At the optB88-vdW level, the (110) surface of TiTaSi4 (F222) (8.3 Å film) shows a WF of 4.4 eV.
According to DFT (PBE), a thin (110)-oriented layer of AlRh (approximately 8 Å thick, with Zr on the outermost Al sites) has a WF of 4.0 eV.
According to revPBE, a (100)-oriented surface of PdSeS (Pca2₁, No. 29) (d_slab = 11.5 Å) has a WF of 4.5 eV.
At the DFT (PBEsol) level, the (11-20) surface of MnFeNi (P3m1) (6.1 Å film) (remark: doubtful: a missing or small moment may come from starting with too little spin, or none) shows a WF of 4.5 eV.